Crystal, Theory, Unit-cell parameter a [Å], Calculated density [g/cc], Average distance from each atom to its closest neighbor [Å], Minimum distance between any two atoms [Å], measured
B2 YAl, DFT-r2SCAN, 3.602, 4.118, 3.119, 3.119, "a = 3.754 Å (CsCl type, 298 K); YAl (Cmcm): density 3.921 g/cm³ (X-ray density)"